DFT-PBEsol run on diffusion of the pair of substitutional Cl and a vacancy on Al sites along the Σ5 (310)[001] symmetric tilt grain boundary in CsCl-type NiAl (remark: not checked against measurements) finished: segregation energy relative to the same defect in bulk NiAl (negative = favourable) = -2.32 eV
PBE0-D3(BJ)/SMD//B3LYP-D4 run on the aqueous cleavage of the Sc-N bond of ScF2(H2O)-NHSc(OH)2(H2O) (a cluster model of ScN) by H2O2 (keeping its O-O bond), 3 further explicit waters, etchant at 1 mol/L, a path on which the metal first binds the new group (remark: this method missed its lab check; includes the metal's uptake of water; the metal may hold too few waters; forms with a further bridge, which can be much lower, were left out) finished: ΔG of the reactant complex vs. separated reactants (25 °C) = -61.7 kJ mol⁻¹, Gibbs energy of activation for TS1 measured from the separated reactants (Sc-O formation and H transfer, 25 °C) = -32.9 kJ mol⁻¹, relative free energy of the pre-cleavage intermediate carrying a new non-aqua ligand on the metal (25 °C, sum of isolated reactants set to zero) = -73.6 kJ mol⁻¹, ΔG(TS2, Sc–N cleavage + H transfer) vs. separated reactants at 25 °C = -36.6 kJ mol⁻¹, relative Gibbs energy of the post-reaction complex (25 °C, separated reactants as zero) = -135.8 kJ mol⁻¹